Computed values

We ran r2SCAN+rVV10 on an InAsTe3(010) slab (space group Cmc2_1) and found that its IP is 5.3 eV.

We ran r2SCAN+rVV10 on the (112) surface of MgCdSe2 (space group P-4m2) and found that its IP is 6.3 eV.